[optB88-vdW] B2 cobalt aluminide: density of states within about 0.2 eV of the Fermi level = 0.466 states/eV per atom, mean Fermi velocity = 3.077 10⁵ m/s, shear modulus (Hill average) = 104.2 GPa, Young's modulus (Hill average) = 261.2 GPa, elastic constant C11 = 268.8 GPa, elastic constant C12 = 130.2 GPa; vs measured: Young's modulus 300 GPa
[SevenNet-0 (machine-learned potential)] MgHf2Zr (Pmm2) (remark: without LO-TO splitting): highest zone-center phonon = 203 cm⁻¹
[HSE06@PBE] monoclinic Li4SiGeO6 (Cm, No. 8), +2.4% [001] uniaxial strain: calculated smallest direct gap = 6.306 eV
[r2SCAN] rock-salt ScSb (Fm-3m): density of states at the Fermi level = 0.146 states/eV per atom, shear modulus (Hill average) = 40.96 GPa, Young's modulus (Hill average) = 103.0 GPa, elastic constant C11 = 160.3 GPa, elastic constant C12 = 25.75 GPa, elastic constant C44 = 29.05 GPa